DFT results

Compound, Symmetry, Functional, Plasma frequency [eV], Rms Fermi velocity [×10⁵ m/s], Resistivity times mean free path [×10⁻¹⁶ Ω m²], Lowest plasma frequency [eV], Highest plasma frequency [eV], Resistivity times mean free path along best axis [×10⁻¹⁶ Ω m²]
tetragonal Ga7AuSr2, P4mm, r2SCAN meta-GGA, 4.74, 7.65, 17.9, 3.39, 5.29, 14.6
orthorhombic ZnMn2, Cmcm, r2SCAN meta-GGA, 3.50, 3.37, 15.7, 2.53, 3.98, 12.8
monoclinic Al4Pd2La3, C2/m, r2SCAN meta-GGA, 2.45, 3.64, 31.8, 1.84, 3.17, 20.3
tetragonal Ga4ZnNi, I4/mcm, r2SCAN meta-GGA, 5.81, 7.62, 12.0, 5.00, 7.16, 8.61